DFT results

transition-state theory on r2SCAN+rVV10 predicts that the reaction Si-O + HF → Si-F + H-O of one molecule with one Si-O bond in densified non-crystalline SiO$_{2}$ (one site chosen for a low-lying TS, d(Si–O) = 1.65 Å, ∠Si–O–Si = 124°, 4 O on the attacked Si, 2 Si on the leaving O) (remark: not checked against measurements; the glass is a bond-switching model; may be several orders of magnitude too high; no tunnelling or back reaction) has a log₁₀ k (k in s⁻¹, from the reactant complex, 25 °C) of 7.2 and a lg r at 25 °C (reaction frequency r per bond in s⁻¹, gas uptake equilibrated at 1 bar) of 0.6.
rev-vdW-DF2 + harmonic transition-state theory gives near-surface diffusion of B away from the bulk in Co/Si-terminated CoSi(100) (from the preferred subsurface site in the top 2.15 Å to the preferred adsorption site, at 1.3 B atoms per nm²) (remark: not checked against measurements; a host atom moved far off its site; metastable, as a structure with a displaced host atom lies lower) a log10 k (k in s⁻¹) at 200 °C of 10.1, a log10 k (k in s⁻¹) at 300 °C of 10.6 and a log10 k (k in s⁻¹) at 400 °C of 10.9.